Computed values

According to GGA-PBEsol, the (11-20) surface of CsCaSbCl6 in P312 (14.0 Å film) has an ionization energy of 6.70 eV.
At the HSE12 level, the (11-20) facet of rhombohedral BiKSTe in R3m, rhombohedral (8.6 Å film) shows an ionization energy of 5.03 eV.
At the rVV10 level, a freestanding sheet of monoclinic SnZrSe4 in P2_1/m, monoclinic (2 layers) shows an ionization energy of 6.01 eV.
At the DFT-LDA level, a freestanding sheet of BiSbSeTe2 (remark: doubtful) shows an ionization energy of 5.44 eV.
At the r2SCAN+rVV10 level, the (10-10) facet of rhombohedral PtCuF6 in R-3, rhombohedral (5.8 Å film) shows an ionization energy of 8.86 eV.
At the TASK level, a sheet of USb2O6 in C2/m (1 layer) shows an ionization energy of 6.59 eV.
According to SCAN+rVV10, the (010) facet of monoclinic CsAsH2 in Cm, monoclinic (8.9 Å film) has an ionization energy of 3.38 eV.
According to vdW-DF3-opt1, the (010) facet of monoclinic SrCF in C2/m, monoclinic (10.2 Å film) has an ionization energy of 4.70 eV.
At the DFT-LDA level, the (010) surface of Sr2YTaO6 in P21/c (8.8 Å film) shows an ionization energy of 5.58 eV.
According to r²SCAN, the (101) facet of tetragonal BiAgOSe in P4/nmm, tetragonal (11.0 Å film) has an ionization energy of 5.05 eV.
According to TASK, the (010) facet of monoclinic Cd3MgSSe3 in Cm, monoclinic (4.2 Å film) has an ionization energy of 6.36 eV.
At the r²SCAN level, the (010) facet of orthorhombic Cu2Ba3O5 in Immm, orthorhombic (6.1 Å film) shows an ionization energy of 3.35 eV.